ωB97M-V//ωB97X-D3(BJ) gives gaseous ReMe (name: methylrhenium) a C 2p contribution to the orbital occupied by the extra electron at the optimized anion geometry of 22 %, a Re 5d contribution to the orbital occupied by the extra electron at the optimized anion geometry of 22 %, a Re 6s contribution to the orbital occupied by the extra electron at the optimized anion geometry of 20 %, a C 2s contribution to the orbital occupied by the extra electron at the optimized anion geometry of 4 %, a residual weight of the relaxed anion's extra-electron orbital after projecting out the occupied free-atom shells of 31 % and a root-mean-square (RMS) radius of the orbital occupied by the extra electron in the geometry-optimized anion of 2.5 Å.

ωB97M-V//ωB97X-D3(BJ) predicts that gaseous Al(acac)2 (name: bis(acetylacetonato)aluminium) (remark: a ground state's spin is unsure; spin-contaminated) has a C 2p contribution to the orbital occupied by the extra electron at the optimized anion geometry of 67 %, an O 2p contribution to the orbital occupied by the extra electron at the optimized anion geometry of 20 %, a H 1s contribution to the orbital occupied by the extra electron at the optimized anion geometry of 9 %, a residual weight of the relaxed anion's extra-electron orbital after projecting out the occupied free-atom shells of 4 % and a root-mean-square (RMS) radius of the orbital occupied by the extra electron in the geometry-optimized anion of 2.0 Å.

ωB97M-V//ωB97X-D3(BJ) gives gaseous Hf(OMe)4(NCMe) (name: (acetonitrile)tetramethoxohafnium) a C 2p contribution to the orbital occupied by the extra electron at the optimized anion geometry of 35 %, a N 2p contribution to the orbital occupied by the extra electron at the optimized anion geometry of 33 %, a C 2s contribution to the orbital occupied by the extra electron at the optimized anion geometry of 12 %, a Hf 5d contribution to the orbital occupied by the extra electron at the optimized anion geometry of 5 %, a H 1s contribution to the orbital occupied by the extra electron at the optimized anion geometry of 5 % and a residual weight of the relaxed anion's extra-electron orbital after projecting out the occupied free-atom shells of 8 %.

ωB97M-V//ωB97X-D3(BJ) predicts that gaseous Pt(CO)2(CNMe) (name: dicarbonyl(methyl isocyanide)platinum) has a C 2p contribution to the orbital occupied by the extra electron at the optimized anion geometry of 65 %, an O 2p contribution to the orbital occupied by the extra electron at the optimized anion geometry of 10 %, a N 2p contribution to the orbital occupied by the extra electron at the optimized anion geometry of 8 %, a residual weight of the relaxed anion's extra-electron orbital after projecting out the occupied free-atom shells of 11 % and a root-mean-square (RMS) radius of the orbital occupied by the extra electron in the geometry-optimized anion of 2.5 Å.

ωB97M-V//ωB97X-D3(BJ) gives gaseous Mo(CO)4(CNMe) (name: tetracarbonyl(methyl isocyanide)molybdenum) a C 2p contribution to the orbital occupied by the extra electron at the optimized anion geometry of 49 %, a Mo 4d contribution to the orbital occupied by the extra electron at the optimized anion geometry of 20 %, an O 2p contribution to the orbital occupied by the extra electron at the optimized anion geometry of 12 %, a N 2p contribution to the orbital occupied by the extra electron at the optimized anion geometry of 5 %, a residual weight of the relaxed anion's extra-electron orbital after projecting out the occupied free-atom shells of 6 % and a root-mean-square (RMS) radius of the orbital occupied by the extra electron in the geometry-optimized anion of 2.3 Å.

ωB97M-V//ωB97X-D3(BJ) gives gaseous Ir(acac)(CO)2 (name: (acetylacetonato)dicarbonyliridium) a C 2p contribution to the orbital occupied by the extra electron at the optimized anion geometry of 62 %, an O 2p contribution to the orbital occupied by the extra electron at the optimized anion geometry of 23 %, a H 1s contribution to the orbital occupied by the extra electron at the optimized anion geometry of 9 %, a residual weight of the relaxed anion's extra-electron orbital after projecting out the occupied free-atom shells of 5 % and a root-mean-square (RMS) radius of the orbital occupied by the extra electron in the geometry-optimized anion of 2.1 Å.

ωB97M-V//ωB97X-D3(BJ) gives gaseous CI2 (name: diiodomethylene) a C 2p contribution to the orbital occupied by the extra electron at the optimized anion geometry of 74 %, an I 5p contribution to the orbital occupied by the extra electron at the optimized anion geometry of 23 % and a root-mean-square (RMS) radius of the orbital occupied by the extra electron in the geometry-optimized anion of 1.7 Å.

ωB97M-V//ωB97X-D3(BJ) predicts that gaseous COF2 (name: carbonyl fluoride) has a C 2p contribution to the orbital occupied by the extra electron at the optimized anion geometry of 27 %, an O 2p contribution to the orbital occupied by the extra electron at the optimized anion geometry of 25 %, a C 2s contribution to the orbital occupied by the extra electron at the optimized anion geometry of 21 %, a F 2p contribution to the orbital occupied by the extra electron at the optimized anion geometry of 16 %, a residual weight of the relaxed anion's extra-electron orbital after projecting out the occupied free-atom shells of 10 % and a root-mean-square (RMS) radius of the orbital occupied by the extra electron in the geometry-optimized anion of 1.5 Å.

ωB97M-V//ωB97X-D3(BJ) gives gaseous Si(allyl)F3 (name: (allyl)trifluorosilane) (remark: the ion is at best metastable) a C 2p contribution to the orbital occupied by the extra electron at the optimized anion geometry of 77 %, a H 1s contribution to the orbital occupied by the extra electron at the optimized anion geometry of 8 %, a Si 3s contribution to the orbital occupied by the extra electron at the optimized anion geometry of 6 % and a root-mean-square (RMS) radius of the orbital occupied by the extra electron in the geometry-optimized anion of 1.7 Å.

ωB97M-V//ωB97X-D3(BJ) predicts that gaseous CBr (name: bromomethylidyne radical) has a C 2p contribution to the orbital occupied by the extra electron at the optimized anion geometry of 85 %, a Br 4p contribution to the orbital occupied by the extra electron at the optimized anion geometry of 13 % and a root-mean-square (RMS) radius of the orbital occupied by the extra electron in the geometry-optimized anion of 1.5 Å.

ωB97M-V//ωB97X-D3(BJ) gives gaseous Pd(allyl)H (name: (allyl)hydridopalladium) a C 2p contribution to the orbital occupied by the extra electron at the optimized anion geometry of 40 %, a Pd 4d contribution to the orbital occupied by the extra electron at the optimized anion geometry of 31 %, a Pd 5s contribution to the orbital occupied by the extra electron at the optimized anion geometry of 12 %, a H 1s contribution to the orbital occupied by the extra electron at the optimized anion geometry of 7 %, a residual weight of the relaxed anion's extra-electron orbital after projecting out the occupied free-atom shells of 8 % and a root-mean-square (RMS) radius of the orbital occupied by the extra electron in the geometry-optimized anion of 2.1 Å.

ωB97M-V//ωB97X-D3(BJ) gives gaseous 1-C4F8 (name: octafluoro-1-butene) a C 2p contribution to the orbital occupied by the extra electron at the optimized anion geometry of 63 %, a F 2p contribution to the orbital occupied by the extra electron at the optimized anion geometry of 16 %, a C 2s contribution to the orbital occupied by the extra electron at the optimized anion geometry of 12 %, a residual weight of the relaxed anion's extra-electron orbital after projecting out the occupied free-atom shells of 8 % and a root-mean-square (RMS) radius of the orbital occupied by the extra electron in the geometry-optimized anion of 1.7 Å.

ωB97M-V//ωB97X-D3(BJ) predicts that gaseous iPr (name: isopropyl radical) (remark: more diffuse functions might bind the anion more; the ion is at best metastable) has a C 2p contribution to the orbital occupied by the extra electron at the optimized anion geometry of 71 %, a H 1s contribution to the orbital occupied by the extra electron at the optimized anion geometry of 16 %, a C 2s contribution to the orbital occupied by the extra electron at the optimized anion geometry of 7 %, a residual weight of the relaxed anion's extra-electron orbital after projecting out the occupied free-atom shells of 6 % and a root-mean-square (RMS) radius of the orbital occupied by the extra electron in the geometry-optimized anion of 1.8 Å.

ωB97M-V//ωB97X-D3(BJ) gives gaseous CHF=CH (name: 2-fluorovinyl radical) a C 2p contribution to the orbital occupied by the extra electron at the optimized anion geometry of 74 %, a C 2s contribution to the orbital occupied by the extra electron at the optimized anion geometry of 15 %, a F 2p contribution to the orbital occupied by the extra electron at the optimized anion geometry of 6 % and a root-mean-square (RMS) radius of the orbital occupied by the extra electron in the geometry-optimized anion of 1.4 Å.

ωB97M-V//ωB97X-D3(BJ) gives gaseous Ni(CO)(CNMe) (name: carbonyl(methyl isocyanide)nickel) a C 2p contribution to the orbital occupied by the extra electron at the optimized anion geometry of 68 %, a N 2p contribution to the orbital occupied by the extra electron at the optimized anion geometry of 9 %, an O 2p contribution to the orbital occupied by the extra electron at the optimized anion geometry of 6 %, a residual weight of the relaxed anion's extra-electron orbital after projecting out the occupied free-atom shells of 10 % and a root-mean-square (RMS) radius of the orbital occupied by the extra electron in the geometry-optimized anion of 2.4 Å.

ωB97M-V//ωB97X-D3(BJ) gives gaseous CFCl (name: chlorofluoromethylene) a C 2p contribution to the orbital occupied by the extra electron at the optimized anion geometry of 79 %, a F 2p contribution to the orbital occupied by the extra electron at the optimized anion geometry of 10 %, a Cl 3p contribution to the orbital occupied by the extra electron at the optimized anion geometry of 9 % and a root-mean-square (RMS) radius of the orbital occupied by the extra electron in the geometry-optimized anion of 1.4 Å.

ωB97M-V//ωB97X-D3(BJ) gives gaseous ZrF4(py) (name: tetrafluoro(pyridine)zirconium) a C 2p contribution to the orbital occupied by the extra electron at the optimized anion geometry of 72 %, a N 2p contribution to the orbital occupied by the extra electron at the optimized anion geometry of 20 %, a Zr 4d contribution to the orbital occupied by the extra electron at the optimized anion geometry of 4 % and a root-mean-square (RMS) radius of the orbital occupied by the extra electron in the geometry-optimized anion of 2.1 Å.

ωB97M-V//ωB97X-D3(BJ) gives gaseous Cu(nacnac)(CO) (name: carbonyl(N,N'-dimethyl-2,4-pentanediiminato)copper) (remark: more diffuse functions might bind the anion more; the ion is at best metastable) a C 2p contribution to the orbital occupied by the extra electron at the optimized anion geometry of 62 %, an O 2p contribution to the orbital occupied by the extra electron at the optimized anion geometry of 20 %, a Cu 3d contribution to the orbital occupied by the extra electron at the optimized anion geometry of 4 %, a residual weight of the relaxed anion's extra-electron orbital after projecting out the occupied free-atom shells of 15 % and a root-mean-square (RMS) radius of the orbital occupied by the extra electron in the geometry-optimized anion of 2.1 Å.

ωB97M-V//ωB97X-D3(BJ) predicts that gaseous MnH(CO)2 (name: dicarbonylhydridomanganese) (remark: spin-contaminated) has a C 2p contribution to the orbital occupied by the extra electron at the optimized anion geometry of 44 %, an O 2p contribution to the orbital occupied by the extra electron at the optimized anion geometry of 25 %, a Mn 3d contribution to the orbital occupied by the extra electron at the optimized anion geometry of 25 %, a residual weight of the relaxed anion's extra-electron orbital after projecting out the occupied free-atom shells of 6 % and a root-mean-square (RMS) radius of the orbital occupied by the extra electron in the geometry-optimized anion of 1.8 Å.

ωB97M-V//ωB97X-D3(BJ) gives gaseous W(C6H6)(CO)3 (name: (benzene)tricarbonyltungsten) a C 2p contribution to the orbital occupied by the extra electron at the optimized anion geometry of 81 %, a W 5d contribution to the orbital occupied by the extra electron at the optimized anion geometry of 8 %, a residual weight of the relaxed anion's extra-electron orbital after projecting out the occupied free-atom shells of 5 % and a root-mean-square (RMS) radius of the orbital occupied by the extra electron in the geometry-optimized anion of 2.2 Å.

ωB97M-V//ωB97X-D3(BJ) gives gaseous MoO(acac)2 (name: bis(acetylacetonato)oxomolybdenum) (remark: a ground state's spin is unsure) a C 2p contribution to the orbital occupied by the extra electron at the optimized anion geometry of 65 %, an O 2p contribution to the orbital occupied by the extra electron at the optimized anion geometry of 20 %, a H 1s contribution to the orbital occupied by the extra electron at the optimized anion geometry of 8 % and a root-mean-square (RMS) radius of the orbital occupied by the extra electron in the geometry-optimized anion of 2.3 Å.

ωB97M-V//ωB97X-D3(BJ) predicts that gaseous C2HF (name: fluoroacetylene) (remark: the ion is at best metastable) has a C 2p contribution to the orbital occupied by the extra electron at the optimized anion geometry of 62 %, a C 2s contribution to the orbital occupied by the extra electron at the optimized anion geometry of 18 %, a F 2p contribution to the orbital occupied by the extra electron at the optimized anion geometry of 7 %, a residual weight of the relaxed anion's extra-electron orbital after projecting out the occupied free-atom shells of 13 % and a root-mean-square (RMS) radius of the orbital occupied by the extra electron in the geometry-optimized anion of 1.8 Å.

ωB97M-V//ωB97X-D3(BJ) predicts that gaseous GeH2(CO) (name: carbonyldihydridogermanium) has a C 2p contribution to the orbital occupied by the extra electron at the optimized anion geometry of 41 %, an O 2p contribution to the orbital occupied by the extra electron at the optimized anion geometry of 22 %, a Ge 4p contribution to the orbital occupied by the extra electron at the optimized anion geometry of 21 %, a C 2s contribution to the orbital occupied by the extra electron at the optimized anion geometry of 4 %, a residual weight of the relaxed anion's extra-electron orbital after projecting out the occupied free-atom shells of 10 % and a root-mean-square (RMS) radius of the orbital occupied by the extra electron in the geometry-optimized anion of 2.0 Å.

ωB97M-V//ωB97X-D3(BJ) gives gaseous Cu(hfac)(vtms) (name: (hexafluoroacetylacetonato)(vinyltrimethylsilane)copper) a C 2p contribution to the orbital occupied by the extra electron at the optimized anion geometry of 60 %, an O 2p contribution to the orbital occupied by the extra electron at the optimized anion geometry of 30 %, a F 2p contribution to the orbital occupied by the extra electron at the optimized anion geometry of 5 %, a residual weight of the relaxed anion's extra-electron orbital after projecting out the occupied free-atom shells of 4 % and a root-mean-square (RMS) radius of the orbital occupied by the extra electron in the geometry-optimized anion of 2.0 Å.